Simulation summary

With r2SCAN+rVV10, we obtain for Ta2VSe2S4 in #8 a total magnetic moment per atom of 0.0 μB per atom.
With DFT-HSE06, we obtain for Li13P4N10Br3 in #225 a total magnetic moment per atom of 0.0 μB per atom.
With DFT-r2SCAN, we obtain for Cs2Pd2Hg in #71 a total magnetic moment per atom of 0.0 μB per atom.
With HSE06+D3, we obtain for Cs2CeO3 in #36 a total magnetic moment per atom of 0.0 μB per atom.
With HSE06+D3, we obtain for HoBiTe3 in #160 (remark: 4f moments left out) a total magnetic moment per atom of 0.0 μB per atom.
With PBE0, we obtain for CrHf7Zr8O32 in #121 (remark: the magnetic order is undecided) a total magnetic moment per atom of 0.0 μB per atom.
Calculations on LiCu3 in I4/mmm with DFT-PBEsol yield a total magnetic moment per atom of 0.0 μB per atom.
Calculations on Ca7CdSn16O40 in Fmm2 with DFT-HSE06 yield a total magnetic moment per atom of 0.0 μB per atom.
With HSEsol, we obtain for Zr3Ni3Sb4 in I-43d a total magnetic moment per atom of 0.0 μB per atom.
Calculations on Ag2CdSiS4 in #121 with r2SCANh yield a total magnetic moment per atom of 0.0 μB per atom.
With r2SCAN+rVV10, we obtain for Ta3O6N in #12 a total magnetic moment per atom of 0.0 μB per atom.
Calculations on AcIr2In2 in #139 with r2SCAN+rVV10 yield a total magnetic moment per atom of 0.0 μB per atom.